Simulation summary

r2SCAN meta-GGA predicts that ThHf<sub>24</sub>Si<sub>7</sub>O<sub>64</sub> [No. 111] has a density of 9.25 g/cm³, an energy above competing phases of 90 meV/atom and a cohesive energy of 7.48 eV/atom.
r2SCAN meta-GGA predicts that NbB (niobium monoboride) [No. 62] has a density of 7.53 g/cm³, an energy above competing phases of 6 meV/atom, a cohesive energy of 7.13 eV/atom and a states at Fermi level of 0.20 per eV per atom. Measurements on NbB (orthorhombic, Cmcm) find a density of 7.6 g/cm³ (theoretical density).
r2SCAN meta-GGA gives Zn<sub>16</sub>In<sub>2</sub>O<sub>19</sub> [No. 71] a shear modulus of 45 GPa and a Young's modulus of 122 GPa.
r2SCAN meta-GGA predicts that the (010) surface plane of Ru<sub>4</sub>Si<sub>3</sub> [No. 62] has a surface energy of 2.2 J/m2.
r2SCAN meta-GGA predicts that NiPt<sub>2</sub> [No. 166] has a shear modulus of 80 GPa and a Young's modulus of 216 GPa.
HSE06 hybrid DFT gives La<sub>2</sub>MgO<sub>4</sub> [No. 129] a magnetic moment of 0.0 μB/atom.
HSE06, as a correction to r²SCAN predicts that the (10-10) surface plane of LaO(NO<sub>3</sub>) (lanthanum oxynitrate) [No. 190] has an electron affinity by HSE06 of 2.50 eV.
the study of adsorption in HSE06+D4 (starting from r²SCAN+rVV10's structures) predicts that the (011) surface plane of Li<sub>2</sub>PaBr<sub>6</sub> [No. 58] (slab: large) has an adsorption energy of CO by HSE06+D4 of -0.32 eV.